First-principles data

Within PBE+D3, olivine lithium nickel phosphate (remark: D3 may have made this false; without LO-TO splitting) is found to have a highest phonon wavenumber at q = 0 (without LO–TO splitting) of 1082 cm⁻¹.
Within r2SCAN+rVV10, Ba2GdInTe5 (Cmc21) is found to have a ΔHf of -1.56 eV per atom.